DFT results

Q: What does r2SCAN+U give for CdMn₃Ti₂O₈ [P222₁, #17]?
A: The spin-spiral stabilization energy relative to the most stable collinear configuration is 0.0 meV per magnetic atom, the proportion of the spin-twist energy penalty cancelled by competing interactions is 15 %, the spin-spiral turn angle between the closest neighbors that turn, measured from collinear alignment is 0.00 deg and the spin rotation per unit length along the spiral propagation direction is 0 ° per nm.

Task: estimate the r2SCAN result for NbCo2Pt [I4/mmm].
Answer: spin-spiral stabilization energy relative to the most stable collinear configuration 0.0 meV per magnetic atom, spin rotation per unit length along the spiral propagation direction 0 ° per nm, spin-spiral turn angle between the closest neighbors that turn, measured from collinear alignment 0.00 deg and proportion of the spin-twist energy penalty cancelled by competing interactions 15 %

Q: What does r2SCAN give for Mg2InRuO6 [R3]?
A: The spin-spiral stabilization energy relative to the most stable collinear configuration is 1.6 meV per magnetic atom, the spin rotation per unit length along the spiral propagation direction is 245 ° per nm and the spin-spiral wavelength λ is 15 Å.

Q: What does r2SCAN+U give for CuPdO₂ [Pmna, #53]?
A: The spin-spiral stabilization energy relative to the most stable collinear configuration is 0.0 meV per magnetic atom, the spin rotation per unit length along the spiral propagation direction is 0 ° per nm, the spin-spiral turn angle between the closest neighbors that turn, measured from collinear alignment is 0.00 deg and the proportion of the spin-twist energy penalty cancelled by competing interactions is 45 %.

Task: estimate the r2SCAN+U result for LiNiOF [Pmmn, #59].
Answer: spin-spiral stabilization energy relative to the most stable collinear configuration 0.0 meV per magnetic atom, spin rotation per unit length along the spiral propagation direction 0 ° per nm, spin-spiral turn angle between the closest neighbors that turn, measured from collinear alignment 0.00 deg and proportion of the spin-twist energy penalty cancelled by competing interactions 100 %

Q: What does r2SCAN give for Mn₃Co₃Ga₂ [Pmmm, #47]?
A: The spin-spiral stabilization energy relative to the most stable collinear configuration is 0.0 meV per magnetic atom, the proportion of the spin-twist energy penalty cancelled by competing interactions is 30 %, the spin-spiral turn angle between the closest neighbors that turn, measured from collinear alignment is 0.00 deg and the spin rotation per unit length along the spiral propagation direction is 0 ° per nm.

Task: estimate the r2SCAN result for LiCa₂Mn₂P₃ [P6₃/mmc, #194].
Answer: spin-spiral stabilization energy relative to the most stable collinear configuration 17.0 meV per magnetic atom, spin-spiral wavelength λ 13 Å, spin-spiral turn angle between the closest neighbors that turn, measured from collinear alignment 57 deg and spin rotation per unit length along the spiral propagation direction 278 ° per nm

Q: What does r2SCAN+U give for MgW₃O₈ [C2/m, #12]?
A: The spin-spiral stabilization energy relative to the most stable collinear configuration is 0.0 meV per magnetic atom, the spin rotation per unit length along the spiral propagation direction is 0 ° per nm, the spin-spiral turn angle between the closest neighbors that turn, measured from collinear alignment is 0.00 deg and the proportion of the spin-twist energy penalty cancelled by competing interactions is 70 %.